DFT results

| formula | space group | case | theory | remark | result |
|---|---|---|---|---|---|
| gas-phase reaction Al(C2H5)2Cp → AlH(C2H5)Cp + C2H4 | - | - | PBE0-D3(BJ) | - | transition-state imaginary frequency, given as a positive number 599 cm⁻¹; C-H bond length in the transition state (breaking bond) 1.752 Å; Al-C bond length in the transition state (breaking bond) 2.18 Å; Al–H distance in the transition state, forming bond 1.675 Å |
| SiH$_{4}$/monolayer MoS$_{2}$, freestanding | - | coverage 0.72 per nm², intact | r²SCAN+rVV10 | - | shortest non-bonded adsorbate Si to surface S distance 3.46 Å; largest change in Si-H bond length on adsorption 0.002 Å |
| SnO$_{2}$(110) (rutile, fluorinated, initial terminal F: 4.7 nm⁻², initial bridging F: 4.7 nm⁻², HF adsorbed: 6.2 nm⁻²) | - | 1.29 nm² cell | HSE06//r²SCAN+rVV10 | a rebuilt layer, which a real surface needn't reach; sensitive to the slab's thickness | highest occupied energy level in the top half of the slab with respect to vacuum -9.40 eV; LUMO energy of the top half of the slab with respect to the vacuum level -6.33 eV |
| non-crystalline SiCN hydrogenated to 21 at.% H (cell formula Si$_{46}$N$_{32}$C$_{26}$H$_{28}$) | - | one CO molecule | transition-state theory on rev-vdW-DF2 on r²SCAN+rVV10 geometries | not checked against measurements; the glass is a bond-switching model; for the intact gas, which may also react with the glass; may be too low, as a cell with no path isn't counted; uncertain by an order of magnitude or more; a real film may be far more permeable; in some cells the gas reacts beyond the saddle | log10 of the permeation coefficient in mol/(m·s·Pa) (low-pressure limit, 25 °C, median of 3 cells) -42.4; log10 of the permeation coefficient in mol/(m·s·Pa) (low-pressure limit, 200 °C, median of 3 cells) -32.6; log10 of the permeation coefficient in mol/(m·s·Pa) (low-pressure limit, 400 °C, median of 3 cells) -27.6 |
| amorphous 5:1:6 indium-gallium-zinc oxide | - | In atom (bonded to 4 O and 1 H; to 5 O without the defect; 1.87 Å from the defect) at an O vacancy holding one H (charge +1; as H on metal; the missing O was bonded to 1 In, 1 Ga and 2 Zn; nearest metals Ga at 1.8 Å, Zn at 2.0 Å, In at 2.1 Å, Zn at 2.7 Å and Zn at 3.0 Å) | DFT-r2SCAN | such values missed their lab check, which had only other elements; a learned potential made the glass | ¹¹⁵In nuclear quadrupole coupling constant (C_Q) -172 MHz; η (EFG) 0.86 |
| the aqueous cleavage of the Si-O bond of Si(OCH3)2(CH2CH2CH3)-OCH3 by OH⁻ | - | 3 further explicit waters, etchant at 1 mol/L, associative path | ωB97M-V/SMD//B3LYP-D4 | this method missed its lab check | free energy of the pre-reaction complex with respect to the isolated reactants at 25 °C 36.2 kJ mol⁻¹; activation free energy from the separated reactants to the first transition state (Si–O bond formation) at 25 °C 78.5 kJ mol⁻¹; ΔG of the adduct intermediate with respect to the separate reactants at 25 °C 31.8 kJ mol⁻¹; G(TS2) − G(separated reactants) for Si–O bond breaking with H transfer at 25 °C 55.9 kJ mol⁻¹; G$_{rel}$ of the product complex (25 °C, reference: infinitely separated reactants) -4.5 kJ mol⁻¹ |
| Mg-substituted rutile TiO$_{2}$ (8-f.u. supercell, 2 Mg_Ti, 2 oxygen vacancies) | - | lowest arrangement found, stress-free, space group P1 | DFT-PBEsol | not checked against measurements; the rutile cell is probably only metastable | minimum Γ-point optical phonon wavenumber (22-atom cell, without LO/TO splitting) 86 cm⁻¹; highest zone-centre optical phonon frequency in the 22-atom cell without LO-TO splitting 868 cm⁻¹ |
| Ga-As bond breaking by H2O in the water-solvated Ga(OH)$_{2}$(H$_{2}$O)-AsH$_{2}$ cluster model of GaAs | - | 4 further explicit waters, in pure water, hydrolysis | LC-ωPBE-D3(BJ)/SMD//B3LYP-D4 | this method missed its lab check; includes the metal's uptake of water; the metal may hold too few waters | free energy of the pre-reaction complex with respect to the isolated reactants at 25 °C -7.0 kJ mol⁻¹; free energy of TS1 (H transfer) relative to isolated reactants at 25 °C 59.6 kJ mol⁻¹; relative Gibbs free energy of the intermediate at 25 °C (bond not yet cleaved, nothing new on the metal centre apart from water, separated reactants = 0) 22.5 kJ mol⁻¹; G$_{rel}$ of the product complex (25 °C, reference: infinitely separated reactants) 2.4 kJ mol⁻¹ |
| gaseous SiH3I | - | - | ωB97X-D3(BJ) | - | electric dipole moment 1.18 D |
| Ti2AlC | P63/mmc | O trapped at a vacancy of C, O next to 6 Ti | DFT-r2SCAN | - | QTAIM atomic charge q(O) -1.46 e; volume of the O atom's Bader basin 10.1 Å3 |
| reaction Al(acac)* → Al* + acac* on Al-terminated θ-CuAl2(001) precovered with 10.9 O per nm² | - | 1.46 nm² cell, acac: acetylacetonate | RPBE//rev-vdW-DF2 | this method puts whole depositions too far uphill; the surface itself rearranges; the layer rearranges into a lower form than its reference; the layer has a lower arrangement that the search missed; may include a further rebuilding of the surface | reaction energy relative to isolated adsorbed species, without coadsorbate interactions -0.22 eV |
| the reaction SiHI2* → SiHI* + I* on Si-terminated ZrSi2(021) (axes c < a < b) | - | - | harmonic transition-state theory on r²SCAN+rVV10//rev-vdW-DF2 | the same calculation in rev-vdW-DF2 missed its lab check on barriers | log10 of the forward rate coefficient in s⁻¹ at 200 °C 12.0; log10 of the forward rate coefficient in s⁻¹ at 300 °C 12.1; log10 of the forward rate coefficient in s⁻¹ at 400 °C 12.2; log10 of the reverse reaction rate per site in s⁻¹ at unit coverages and 300 °C 3.1 |
| clean TiN(100) surface | - | reaction RuCp2 → C10H9Ru* + H* (by C-H scission, on the surface's metal atoms; RuCp2 = bis(cyclopentadienyl)ruthenium), 1.16 nm² cell, gas at 10 Pa | transition-state theory on rev-vdW-DF2//r²SCAN+rVV10 | this method missed its lab check on sticking probabilities; a structure isn't fully relaxed; assumes that the H is carried off | base-10 logarithm of the per-site net rate in s⁻¹ at 150 °C, assuming no competing reactions -8.7; base-10 logarithm of the per-site net rate in s⁻¹ at 250 °C, assuming no competing reactions -7.0; base-10 logarithm of the per-site net rate in s⁻¹ at 350 °C, assuming no competing reactions -5.8; base-10 logarithm of the per-site net rate in s⁻¹ at 450 °C, assuming no competing reactions -4.9 |
| a-Al$_{2}$O$_{3}$ (7.2 OH/nm²) | - | bis(dimethylamino)dimethylsilane adsorbed, 1.11 nm² cell | transition-state theory on ωB97M-V//r²SCAN+rVV10 | not checked against measurements; one patch of a glass that a learned potential made; the slab has a lower form | Arrhenius desorption activation energy of the intact molecule at 250 °C 1.38 eV; log10 of the molecular desorption rate constant in s⁻¹ at 150 °C 4.6; log10 of the molecular desorption rate constant in s⁻¹ at 250 °C 7.8; log10 of the molecular desorption rate constant in s⁻¹ at 350 °C 9.9; log10 of the molecular desorption rate constant in s⁻¹ at 450 °C 11.4 |
| Si(001) 2×1 surface without co-adsorbates | - | reaction H* + H* → H2(g) (recombinative desorption) at the two atoms of one dimer (Ge-H and Ge-H), 2.36 nm² cell | rev-vdW-DF2//r²SCAN+rVV10 | not checked against measurements; other bonds change too; the surface rearranged as it relaxed | ΔE$_{rxn}$ (separated products) 0.97 eV; reaction energy, final state = products on the surface before desorption 0.89 eV; desorption energy E$_{des}$ (gaseous product) 0.08 eV |
| bare Ru(0001) | - | reaction HfCp(NMe2)3 → C11H22HfN3* + H* (by C-H scission; HfCp(NMe2)3 = (cyclopentadienyl)tris(dimethylamido)hafnium) at a full inhibitor layer of pyridine (bound by pyridine → pyridine*; 2.5 per nm²), less one molecule per cell,, 1.57 nm² cell, gas at 10 Pa | transition-state theory on r²SCAN+rVV10 | not checked against measurements; with estimated vibrations | Arrhenius activation energy for reaction from the adsorbed state (250 °C) 0.57 eV; lg(A/s⁻¹) for the forward reaction of the adsorbed reactant, T = 250 °C 13.1; log k (base 10, k in s⁻¹) for the surface reaction from the adsorbed state at 250 °C 7.6; log10(k$_{rev}$/s⁻¹) at 250 °C 4.9; log10 of the reactive sticking coefficient at 250 °C 0.0 |